formula	space group	system	theory	remark	net spin magnetisation per cell [Bohr magnetons]	maximum site-projected spin moment [Bohr magnetons]
WMoS2Te2	P-6m2	P substituting for S, 1 in 8	PBE+rVV10L	doubtful	0.250	0.036
Li2TaNbO6	R3	Hf at the Ta position, site fraction 1/4	r²SCAN	-	1	0.110